Simulation summary

When NS2 [P42nm, #102] (under 8 GPa) is calculated with r2SCAN+D3(BJ), the ΔV/V0 is -21.74 %.
We ran r2SCAN meta-GGA on Cr7V [I4/mmm, #139] (under 4 GPa) and found that its ΔV/V0 is -1.444 %.
We ran DFT (PBEsol) on Cu2Co2Ti3 [I4/mmm, #139] (under 12 GPa) and found that its ΔV/V0 is -6.321 %.
We ran r2SCAN meta-GGA on Pt2Ru5Si2Ge2 [P3m1, #156] (under 15 GPa) and found that its ΔV/V0 is -6.021 %.
When TaZrSe2Te2 [P-3m1, #164] (under 1 GPa) is calculated with r2SCAN+D3(BJ), the ΔV/V0 is -2.793 %.
When Cu2SrSiS4 [P-42c, #112] (under 4.5 GPa) is calculated with HSE06 hybrid DFT, the ΔV/V0 is -6.329 %.
We ran r2SCAN meta-GGA on Sc5PSe4 [I4/m] (at 8 GPa) and found that its ΔV/V0 is -7.616 %.
When Ga2In4Se5S [P3m1, #156] (under 6 GPa) is calculated with HSE06+D3, the ΔV/V0 is -14.05 %.
When ReCsCl6 [R-3m, #166] (under 3 GPa) is calculated with r2SCAN meta-GGA, the ΔV/V0 is -13.53 %.
We ran HSE06+D3 on Hf2Sn3S6Se4 [P3m1] (at 2 GPa) and found that its ΔV/V0 is -6.959 %.
When MoTa6 [I4/mmm, #139] (under 6 GPa) is calculated with r2SCAN meta-GGA, the ΔV/V0 is -2.670 %.
When Cu6TaTi2 [P6/mmm, #191] (under 6 GPa) is calculated with r2SCAN meta-GGA, the ΔV/V0 is -3.373 %.